First-principles data

With PBE, we obtain for a (110) thin film of Cd1 S1 (approximately 15 Å thick, with Te on the outermost S sites) an ionisation energy of 5.00 eV.